Task: estimate the r2SCAN+rVV10 result for BiTeI(0001) (#166).
Answer: ionization potential 5.84 eV